Simulation summary

V₃NiSb₅ (C2/m, no. 12) by r²SCAN+rVV10 -> volume per atom 20.8 Å3/atom
Sn2C (P21) by r2SCAN -> volume per atom 29.2 Å3/atom